Simulation summary

When the gas-phase dissociation AlCpH → AlH + Cp is calculated with r²SCAN-D4//ωB97X-D3(BJ) (remark: not checked against measurements), the bond dissociation energy at 0 K is 2.39 eV.